Computed values

formula	space group	system	functional	remark	result	experiment
initially bare MgO(100), after replacing 2.8 O per nm² by 2 Cl each	-	1.41 nm² cell	RPBE//r2SCAN+rVV10	a rebuilt layer, which a real surface needn't reach	ΔE_vac vs. the unmodified surface (referenced to the potential deep in the slab) 2.31 eV	-
gaseous Ru(C5H4SiMe3)2 (C5H4SiMe3 has SMILES C[Si](C)(C)c1cc[cH-]c1)	-	from the crystal with space group P21/c, 2 formula units per primitive cell, hypothetical packing copied from the Fe analogue	rev-vdW-DF2	-	molecular dipole moment 0.12 D; mean bond length ⟨d(Ru–C)⟩ 2.185 Å	-
amorphous In-Ga-Zn oxide (In:Ga:Zn = 10:1:1)	-	In atom (bonded to 5 O at 2.08 to 2.21 Å), defect-free, quenched sample 1	r2SCAN with semicore states	such values missed their lab check, which had only other elements; a learned potential made the glass	QCC C_Q for In-115 -226 MHz	-
homogeneous gas reaction in which Nb(CH3O)5 and BH3 swap ligands to yield NbH(CH3O)4 and BH2OCH3	-	-	ωB97X-D3(BJ)	-	newly formed Nb–H bond distance in product 1 1.77 Å; first-product Mayer bond order for the newly created Nb–H bond 0.95; Hirshfeld charge of Nb in the first product 0.90 e; r(B–O) for the bond formed in the second product 1.34 Å; B-O Mayer BO (bond formed, product 2) 1.38; Hirshfeld charge at the B center of the second product 0.19 e	-
perovskite-phase CaTiO3 with La occupying 6 of the Ca sites and Al occupying 6 of the Ti sites in 8 formula units	-	one quasi-random cell, stress-free, space group Amm2, pseudocubic axes a ≤ b ≤ c	LDA	the same calculation in PBEsol on the r2SCAN+rVV10 structure missed its lab check	high-frequency dielectric constant along a 5.00; optical dielectric constant along the b axis 4.96; high-frequency dielectric constant along c 4.96	-
Cl substituting for Ni at the coincidence interface of NiAl(110) with bcc Ta(110)	-	one solute atom per 0.70 nm², matched at 2:3 surface cells, rotated by 0°, Ta strained by 0.1% and 0.1%	PBEsol	not checked against measurements; an idealized interface, with no sites tried inside the Ta; the solute relaxes over 1 Å off that site	min E_seg vs. substitutional solute in bulk NiAl (E_seg < 0: segregation favored) -1.68 eV	-
SiHBr3 on Si-terminated TiSi(210) (b < c < a setting)	-	-	optB88-vdW//rev-vdW-DF2	the same calculation in rev-vdW-DF2 missed its lab check on binding energies; some starts fell apart, so it may be short-lived	harmonic-oscillator adsorption free energy at 10 Pa, 200 °C -0.47 eV; harmonic-oscillator adsorption free energy at 10 Pa, 300 °C -0.21 eV; harmonic-oscillator adsorption free energy at 10 Pa, 400 °C 0.04 eV	-
aqueous half-reaction [Ce(C4H4O6)(H2O)6]²⁺ + e⁻ ⇌ [Ce(C4H4O6)(H2O)6]⁺	-	ligand, in any protonation state: L-tartrate	PBE0-D3(BJ)/SMD//B3LYP-D4 with no outer waters and a literature proton hydration energy	the same calculation in ωB97M-V/SMD missed its lab check; the method's mean absolute error on like measurements is 0.38 V	E° vs SHE 1.89 V	-
β-Ga2O3	C2/m	interstitial lithium diffusion, path: the lowest for long-range travel along one line, charge +1	PBEsol	not checked against measurements	minimum eigenvalue of ΔP_ij = P_ij(saddle) − ⟨P_ij(ground state)⟩, averaged over orientations, P being the elastic dipole tensor (positive for expansion) -1.4 eV; intermediate principal component of the activation elastic dipole, saddle point minus orientation-averaged ground state (positive if it expands the crystal) -0.5 eV; largest principal value of the saddle-point elastic dipole tensor relative to the orientationally averaged ground-state dipole tensor (positive for lattice expansion) 3.9 eV	-
α-quartz SiO2	P3221	Ge on Si's site next to a vacancy of O, charge +1, spin 1/2, about C1 symmetry, nucleus: Si with 4 O at 1.58 to 1.81 Å, part of the defect, 4.37 Å from the atom with the most spin	DD-PBE0 on HSE06 geometries	this charge is never the stable one; the isotropic part lacks core polarization	A_iso(²⁹Si) 0.19 MHz; ²⁹Si anisotropic hyperfine parameter b (with A∥ = a + 2b) -0.26 MHz	-
hydroxylated rutile SnO2(110), with 4.7 terminal OH and 4.7 bridging OH per nm², after adsorbing 3.1 HCl per nm²	-	1.29 nm² cell	RPBE//r2SCAN+rVV10	sensitive to the slab's thickness	ΔE_vac vs. the unmodified surface (referenced to the potential deep in the slab) 0.48 eV	-
β-Bi2Rh	-	r2SCAN structure, axes a < b < c	LAK + Boltzmann transport with a constant mean free path	the same calculation in r2SCAN missed its lab check; without dispersion, so weakly bound layers or chains may lie too far apart	apparent carrier concentration from the magnitude of the mean Hall coefficient at 295 K 0.469 ×10²² cm⁻³; carrier Hall mobility normalised to a mean free path of 1 nm at 295 K 1.61 cm²/Vs	-
diamond cubic Si	Fd-3m	interstitial Au, net spin 1 μB at charge 0 and 0 μB at charge -1, in a metastable form at charge -1	HISS	one charge is never the lowest (negative U); this method missed its lab check	ε(0/-) − E_v 1.42 eV; E_c − ε(0/-) 0.00 eV	-
isolated Si⁰–Rh⁰ atom pair	-	lowest electronic state found, spin-unrestricted	scalar-relativistic r2SCAN	-	⟨S**2⟩ at r = 1.1 Å 0.75; ⟨S**2⟩ at r = 1.2 Å 0.76; ⟨S**2⟩ at r = 1.3 Å 0.76; ⟨S**2⟩ at r = 1.4 Å 0.76; ⟨S**2⟩ at r = 1.5 Å 0.76; ⟨S**2⟩ at r = 1.6 Å 0.76	-
the reaction WOF4* + SiH3* → WOF3* + SiH3F* on W(110)	-	-	harmonic transition-state theory on r2SCAN+rVV10//rev-vdW-DF2	the same calculation in rev-vdW-DF2 missed its lab check on barriers	base-10 logarithm of the per-site forward rate constant in s⁻¹ at 200 °C and unit coverages 6.9; base-10 logarithm of the per-site forward rate constant in s⁻¹ at 300 °C and unit coverages 8.0; base-10 logarithm of the per-site forward rate constant in s⁻¹ at 400 °C and unit coverages 8.8; log₁₀(k_−1/s⁻¹), reverse step, per site with θ = 1 for each reacting adsorbate, T = 300 °C -2.2	-
an O vacancy with added N near the interface of amorphous SiO2 on amorphous InGaZnO4	-	3.3 Å into the amorphous InGaZnO4 from interface 1	HSE06	one site in one model; a metastable level; includes a wider rearrangement of the stack; its depth differs with its charge; this method missed its lab check	(+2/+1) charge transition level above the a-InGaZnO4 VBM 1.24 eV	-
indium gallium oxide (amorphous, 1 In per 2 Ga)	-	Ga atom (with a share of the trapped electrons; neighbours O at 1.84, 1.84 and 1.94 Å; nearest metal In at 2.70 Å; 3.44 Å from the defect) at interstitial H (charge -1; as a hydroxyl; nearest metals In at 2.6 Å, In at 2.8 Å, Ga at 2.9 Å, Ga at 3.0 Å and Ga at 3.4 Å)	r2SCAN ΔSCF	not checked against measurements; a learned potential made the glass; metals trap two of the electrons, and in HSE06 such forms are almost never as stable as charge +1; without the cell's charged background, about 0.2 eV higher per unit of positive charge	ΔBE(Ga 2p) relative to the Ga mean in the defect-free film -0.41 eV	-
gas-phase ion-pair formation e⁻ + ZnMe(CH2tBu) → ZnMe⁻ + CH2tBu⁺ (rearranged) + e⁻	-	-	PBE0-D3(BJ)//ωB97X-D3(BJ)	not checked against measurements	reaction threshold energy from thermochemistry at 0 K 8.55 eV	-
RuO4 adsorbed on the Ru (10-15) facet	-	-	rev-vdW-DF2	-	ΔE_ZPE upon adsorption -0.02 eV; q_ads (Bader) -2.20 e; ΔΦ_ads at an area of 1.35 nm² per adsorbate 0.43 eV; top harmonic vibrational frequency of the adsorbed species 597 1/cm	-
the aqueous cleavage of the Si-N bond of Si(OSiH3)(NH2)2-NHSiH3 (a cluster model of silicon oxynitride) by HF with H3O⁺	-	3 further explicit waters, etchant at 1 mol/L, its parts already together, associative path	LC-ωPBE-D3(BJ)/SMD//B3LYP-D4	this method missed its lab check	ΔG of adduct intermediate IM4 with respect to the separate reactants at 25 °C -80.3 kJ mol⁻¹; Gibbs free energy of the fifth transition state (2 H transfers) relative to the separated reactants at 25 °C -79.4 kJ mol⁻¹; Gibbs free energy at 25 °C of adduct intermediate Int5 referenced to the infinitely separated reactants -135.3 kJ mol⁻¹; Gibbs free energy of TS6 (Si-N bond cleavage) relative to the separated reactants at 25 °C -105.1 kJ mol⁻¹; relative Gibbs energy of the post-reaction complex (25 °C, separated reactants as zero) -129.9 kJ mol⁻¹	-
NiSi	Pnma	free-standing 1.84 nm thick (010) film, 11 atomic layers, with 3.5 N atoms/nm² adsorbed in an ordered layer on the top face, 300 K, current along [001]	PBEsol on rescaled r2SCAN geometries	not checked against measurements	ballistic electrical conductance per unit width with a rigid -0.2 eV shift of the Fermi level 8.12 G₀/nm; ballistic electrical conductance per unit width with a rigid -0.1 eV shift of the Fermi level 7.66 G₀/nm; ballistic electrical conductance per unit width with a rigid +0.1 eV shift of the Fermi level 7.80 G₀/nm; ballistic electrical conductance per unit width with a rigid +0.2 eV shift of the Fermi level 8.37 G₀/nm	-
GaAs	-	nickel substituting for gallium	HSE06	spin-orbit coupling matters here, and is left out; may be too deep; less sure for a partly filled d or f shell; a charge may not be stable; this method missed its lab check	ε(-/2-) − E_v 1.26 eV; E_c − ε(-/2-) 0.09 eV	GaAs (F-43m): defect level above the valence band = 0.2 eV (for Ni, acceptor, Ni2+/Ni3+ level, Ga site, Hall effect and photoionization), defect level below the conduction band = 0.4 eV (for Ni, double acceptor, Ni+/Ni2+ level, Ga site, Hall effect and photoionization)
isolated Re⁰–Hg⁰ atom pair	-	lowest electronic state found, relative to the separate atoms	scalar-relativistic PBE0	not checked against measurements	pair interaction energy at an interatomic distance of 0.45 Å 7875.3 eV; pair interaction energy at an interatomic distance of 0.5 Å 5488.1 eV; pair interaction energy at an interatomic distance of 0.6 Å 2816.5 eV; pair interaction energy at an interatomic distance of 0.7 Å 1562.7 eV; pair interaction energy at an interatomic distance of 0.8 Å 905.5 eV; pair interaction energy at an interatomic distance of 0.9 Å 542.0 eV	-
a single Ru adatom on Cu(100) under 3% of biaxial compression	-	-	transition-state theory on PBEsol with r2SCAN+rVV10's prefactor	not checked against measurements	hopping rate per path in the easiest direction at 25 °C 0.032 s⁻¹; hopping rate per path in the easiest direction at 100 °C 21 s⁻¹; hopping rate per path in the easiest direction at 250 °C 36000 s⁻¹; hopping rate per path in the easiest direction at 400 °C 2.2e+06 s⁻¹	-